First-principles data

Compound, Case, Theory, Remark, Nearest-neighbour distance of C [Å], First-shell coordination number of C
an extra C atom in amorphous TaC, "mean over cells, at the most stable site", DFT (r2SCAN), "a most stable site has a host atom moved to another place, and a lower one may have been missed; a learned potential made the glass", 2.10, 5